Calculated properties

According to DFT-r2SCAN, monoclinic Pb3ZnSeTe3 (space group Pm, monoclinic) (on the lattice of Hg3ZnSeTe3) has a calculated band-gap energy of 0.0 eV.
According to DFT-r2SCAN, Ga2BP3 (space group Imm2) has an average volume per atom of 17 Å³/atom.
According to DFT-HSE06, rhombohedral Sn3Si3N8 (space group R-3m, rhombohedral) has a lowest zone-centre optic mode frequency (negative when imaginary) of 172.6 cm⁻¹.
According to DFT-HSE06, TiZrGe2As2 (space group P4mm) has an elastic constant C33 of 255.2 GPa, an elastic constant C44 of 65.28 GPa, a Poisson's ratio from the Hill-averaged bulk and shear moduli of 0.223, a polycrystalline P-wave velocity of 5.845 km/s, an isotropic aggregate VS of 3.491 km/s and a Debye temperature (elastic) of 443.2 K.